Q: What does HSE06 ΔSCF on r2SCAN+rVV10 geometries give for a C atom (in a molecule with no bond to the surface; bonded to 2 O and C) of intact adsorbed CF3COOH on amorphous SiO2 with 4.1 Si-CH3 groups/nm² (adsorbed at a surface density of 0.69 × 10¹⁴ per cm²) (remark: not checked against measurements; one small patch, and a learned potential made the glass; less sure, as electrons probably drifted into a level that the hole pulls down)?
A: The C 1s core-level shift with respect to C bound to 2 O and another C in gaseous CF3COOH is -1.62 eV.

Q: What does r2SCAN with semicore states give for an O atom (bonded to 1 In and 2 Ga at 1.91 to 2.28 Å) in InGaZnO4 with an amorphous structure (quenched sample no. 8, free of defects) (remark: such values missed their lab check; a learned potential made the glass)?
A: The ¹⁷O QCC (C_Q) is -4.29 MHz.